Calculated properties

(100)-oriented Pb2 Pd1 Sn2 surface (P2/c), d_slab = 18.1 Å / DFT-PBE / N(E) within ~0.2 eV of EF: 0.452 states/eV per atom
TiSi2, (001) film, about 7 Å thick, with Ni for the outermost Si / DFT-PBE / N(E) within ~0.2 eV of EF: 1.074 states/eV per atom
Ag1 Au2, (0001) thin film, roughly 14 Å in thickness, a {111} face of the cubic parent, outermost gold substituted with palladium / DFT (r2SCAN) / N(E) within ~0.2 eV of EF: 0.422 states/eV per atom
Ti2AgIn (P4mm), (110) surface, 4.6 Å film / revPBE / N(E) within ~0.2 eV of EF: 1.455 states/eV per atom
C40 TaSi2 (P6222) / DFT-PBEsol / N(E) within ~0.2 eV of EF: 0.367 states/eV per atom
Ag3 Mg1 (I4/mmm) / DFT-PBE / N(E) within ~0.2 eV of EF: 0.284 states/eV per atom / mean carrier speed at the Fermi energy: 12.90 10⁵ m/s
(10-10)-oriented Co1 Fe1 surface (R-3m), d_slab = 4.3 Å / DFT-PBEsol (remark: doubtful) / N(E) within ~0.2 eV of EF: 1.143 states/eV per atom / spin polarisation near the Fermi level: -65.25 % / largest local spin magnetic moment μ_spin: 2.801 μ_B
Mo1 Se2 Te2 Zr1 (Pm), ultrathin sheet, N = 2 layers / rev-vdW-DF2 / N(E) within ~0.2 eV of EF: 0.527 states/eV per atom
(11-20)-oriented C1 Nb2 surface (P-3m1), d_slab = 7.8 Å / DFT (LDA) / N(E) within ~0.2 eV of EF: 0.638 states/eV per atom
(100)-oriented anti-rutile Ti2N surface, d_slab = 5.0 Å / DFT-PBE / N(E) within ~0.2 eV of EF: 1.526 states/eV per atom
2H-NbS2 (P63/mmc), ultrathin sheet, 1L / DFT (LDA) / N(E) within ~0.2 eV of EF: 0.830 states/eV per atom
Mn1 P1, (100) thin film, ≈8-Å-thick layer / DFT-PBE / N(E) within ~0.2 eV of EF: 0.798 states/eV per atom / spin polarisation near the Fermi level: -7.39 % / largest local spin magnetic moment μ_spin: 2.219 μ_B
(110)-oriented Co1 Ni1 Si2 surface (Pmm2), d_slab = 4.3 Å / r2SCAN+rVV10 / N(E) within ~0.2 eV of EF: 0.482 states/eV per atom / spin polarisation near the Fermi level: -28.03 % / largest local spin magnetic moment μ_spin: 0.972 μ_B
WGeSi (C2/m), (100) surface, 16.0 Å film / DFT-PBE / N(E) within ~0.2 eV of EF: 0.547 states/eV per atom
(10-10)-oriented La1 Ni1 Zn1 surface (P-62m), d_slab = 12.3 Å / DFT-PBE / N(E) within ~0.2 eV of EF: 0.796 states/eV per atom
(001)-oriented B1 Co1 W1 surface (Pnma), d_slab = 6.6 Å / DFT-PBEsol / N(E) within ~0.2 eV of EF: 0.887 states/eV per atom
(10-10)-oriented Ag1 Ge1 Sc1 surface (P-62m), d_slab = 3.9 Å / DFT (r2SCAN) / N(E) within ~0.2 eV of EF: 0.877 states/eV per atom
P1 Sn1 (I4mm) / DFT-PBE / N(E) within ~0.2 eV of EF: 0.248 states/eV per atom / mean carrier speed at the Fermi energy: 13.58 10⁵ m/s
CrNbC2 (P-6m2), (11-20) surface, 8.7 Å film / DFT-PBE (remark: doubtful) / N(E) within ~0.2 eV of EF: 0.754 states/eV per atom
(10-11)-oriented corundum-type Ti2O3 surface (R-3c), d_slab = 8.3 Å / DFT-PBEsol / N(E) within ~0.2 eV of EF: 0.446 states/eV per atom
V2Cl (C222), (001) surface, 17.2 Å film / r2SCAN+rVV10 / N(E) within ~0.2 eV of EF: 1.311 states/eV per atom
NbOSe (P63mc), sheet, 2 layers / DFT (r2SCAN) / N(E) within ~0.2 eV of EF: 1.204 states/eV per atom
(001)-oriented Ge4 Si2 Ta3 surface (C222), d_slab = 13.3 Å / DFT (r2SCAN) / N(E) within ~0.2 eV of EF: 0.616 states/eV per atom
MoTe2 (P21/m), sheet, 1 layer / rev-vdW-DF2 / N(E) within ~0.2 eV of EF: 0.261 states/eV per atom
(110)-oriented B2 Co3 Fe1 surface (Fmm2), d_slab = 3.6 Å / DFT-PBE / N(E) within ~0.2 eV of EF: 0.768 states/eV per atom / spin polarisation near the Fermi level: -53.54 % / largest local spin magnetic moment μ_spin: 2.565 μ_B
(111)-oriented In3 La1 surface (Pm-3m), d_slab = 5.5 Å / PBE+D3(BJ) / N(E) within ~0.2 eV of EF: 0.549 states/eV per atom
WVO4 (Cmmm), (010) surface, 3.4 Å film / DFT-PBE / N(E) within ~0.2 eV of EF: 0.697 states/eV per atom / spin polarisation near the Fermi level: 63.75 % / largest local spin magnetic moment μ_spin: 2.083 μ_B
(100)-oriented O4 Ti1 W1 surface (Imm2), d_slab = 8.0 Å / DFT-PBE (remark: doubtful) / N(E) within ~0.2 eV of EF: 0.722 states/eV per atom / spin polarisation near the Fermi level: -8.55 %
ZrCuSiAs (P4/nmm), (100) surface, 9.1 Å film / DFT (r2SCAN) / N(E) within ~0.2 eV of EF: 0.370 states/eV per atom
(110)-oriented Ag2 Sr1 surface (Imma), d_slab = 4.0 Å / DFT-PBEsol / N(E) within ~0.2 eV of EF: 0.370 states/eV per atom
(100)-oriented Co2 Hf1 Si2 surface (I4/mmm), d_slab = 7.5 Å / WC / N(E) within ~0.2 eV of EF: 1.006 states/eV per atom
C1 Ta1, (001) thin film, approximately 9 Å thick, with Zr on the outermost Ta sites / DFT (LDA) / N(E) within ~0.2 eV of EF: 0.248 states/eV per atom